Crystal  Space group  System  Method  Result
SrLa2Rh9  R-3m  neutral Rh vacancy (site 1 of 3), 36-atom cell  r2SCAN meta-GGA  average displacement of first-nearest-neighbor atoms away from the defect site 0.003 angstrom; largest atomic shift in the host crystal 0.054 angstrom
Sc4AsTe4(010) slab  C2/m  thickness t = 4.0 Å  HSE06 hybrid DFT  calculated energy gap 0.00 eV
Mg-Ga-Al compound Mg6Ga5Al  Immm  -  DFT (PBEsol)  volume 18.5 Å³/atom
La-Ni-Al compound LaNi2Al3  P6/mmm  Sr_La, 1 out of 9  HSE06 hybrid DFT  near-Fermi-level density of states (DOS, window half-width ≈ 0.4 eV) 0.492 states/eV per atom